According to HSE06's form (at 20% exact exchange) with spin-orbit coupling, on the junction's k-mesh, Rb5CuO2S (P4/mmm) (plane: (1 0 0), donors: 10, acceptors: 10, bias: 0.3, share: 20) has a calculated band gap of the junction material with spin-orbit coupling of 2.05 eV.